Simulation summary

Calculations on Cr on In's site in bixbyite In2O3 [Ia-3] (charge 0, spin 3/2, on the In site with 6 O at a mean 2.18 Å, about S6 symmetry, nucleus: In with 6 O at 2.13 to 2.24 Å, 3.81 Å from the atom with the most spin, mean of 6 alike) with r2SCAN on HSE06 geometries (remark: the sign means little, as η is near 1) yield a ¹¹⁵In nuclear quadrupole coupling constant of 112 MHz.